DFT results

Within r²SCAN, GaGd₃O₆ (space group Cmc2₁) is found to have a magnetic moment of 0.0 Bohr magnetons per atom.